First-principles data

r2SCAN meta-GGA run on amorphous InGaZnO4, In atom (neighbours O at 2.09, 2.11, 2.12, 2.25 and 2.28 Å; nearest metal Zn at 3.06 Å; 4.1 Å from the defect) at an O vacancy holding one H (charge 0; as H on metal; the missing O was bonded to 1 In, 1 Ga and 2 Zn; nearest metals Ga at 2.0 Å, Zn at 2.2 Å, In at 2.3 Å, Zn at 2.4 Å and In at 3.5 Å) (remark: not checked against measurements; a learned potential made the glass; it may ionize in a larger cell; this method's Ga and In couplings were 30 to 70% too small in two measured radicals; the isotropic part lacks core polarization; this form is never the stable one in HSE06) finished: isotropic part of the ¹¹⁵In hyperfine tensor = 219 MHz, weakest principal hyperfine coupling to the indium-115 nucleus = 215 MHz, ¹¹⁵In A-tensor principal value (middle by absolute value) = 216 MHz, strongest principal hyperfine coupling to the indium-115 nucleus = 226 MHz